Calculated properties

PBEsol ΔSCF on r2SCAN+rVV10 geometries predicts that a C atom (in C4H10AlO; bonded to H, O and 2 C) of reacted AlMe2(OiPr) (split into C4H10AlO (on O) and CH3 (on Si)) on a-SiO2 functionalized with OH at 4.1 groups/nm² (adsorbed at an areal density of 0.69/nm²) (remark: not checked against measurements; one small patch, and a learned potential made the glass; the surface is metastable, as it has a lower form; other products may be lower) has a ΔE_B(C 1s) relative to C bound to H, O and 2 C in the free Me2Al(OiPr) molecule of 0.20 eV. r2SCAN ΔSCF on r2SCAN+rVV10 geometries gives a C atom (bonded to 3 H and C; one of 3 alike) of intact adsorbed (2,4-dimethylpentadienyl)(ethylcyclopentadienyl)ruthenium on clean Ru(0001) (adsorbed at an areal density of 0.99/nm²) (remark: not checked against measurements; partly dissociated, with a bond stretched by over 18%) a core-level C 1s binding-energy shift (relative to C bonded to 3 H and C in gaseous Ru(EtCp)(dmpd), 1.51 Å from its heavy neighbour, after adding the adsorbate-free surface's work function) of -0.18 eV, an initial-state part of the C 1s shift (relative to C bonded to 3 H and C in gaseous Ru(EtCp)(dmpd), 1.51 Å from its heavy neighbour, after adding the adsorbate-free surface's work function) of 1.65 eV and a final-state (screening) part of the C 1s shift (relative to C bonded to 3 H and C in gaseous Ru(EtCp)(dmpd), 1.51 Å from its heavy neighbour, after adding the adsorbate-free surface's work function) of -1.83 eV. r2SCAN ΔSCF on r2SCAN+rVV10 geometries gives a C atom (bonded to 3 H and C; one of 2 alike) of intact adsorbed iPrOH on Mo(110) slab with a p(2×1) array of O adatoms in threefold-coordinated hollows (½ monolayer) (adsorbed at an areal density of 0.89/nm²) (remark: not checked against measurements; the hole is probably overscreened in this small cell) a core-level C 1s binding-energy shift (relative to C bonded to 3 H and C in gaseous iPrOH, after adding the adsorbate-free surface's work function) of -0.26 eV and a final-state (screening) part of the C 1s shift (relative to C bonded to 3 H and C in gaseous iPrOH, after adding the adsorbate-free surface's work function) of -1.59 eV. PBEsol ΔSCF on r2SCAN+rVV10 geometries gives a C atom (bonded to 3 H and N; one of 4 alike) of intact adsorbed SiMe2(NMe2)2 on hydroxylated monoclinic HfO2(-111) surface (2.3 terminal OH/nm², 2.3 bridging OH/nm²) (adsorbed at an areal density of 0.76/nm²) (remark: not checked against measurements) a C 1s XPS chemical shift vs. C bonded to 3 H and one N in gas-phase BDMADMS of -0.57 eV. HSE06 ΔSCF on r2SCAN+rVV10 geometries gives a C atom (bonded to 3 H and C; C-C 1.51 Å) of intact adsorbed AlEt3 on bare Si(100) in the p(2×2) buckled-dimer reconstruction (adsorbed at an areal density of 0.85/nm²) (remark: not checked against measurements; at best metastable, as a reacted form is lower) an E_B(C 1s) − E_B(C 1s of C bonded to 3 H and C in gaseous AlEt3) of -1.03 eV.